{"compound": "monoclinic Sn2Pt2S3Se5", "space_group": "#6", "system": "free-standing 2D crystal, 1 layer thick", "method": "r²SCAN+rVV10", "remark": "doubtful", "IP [eV]": 6.26}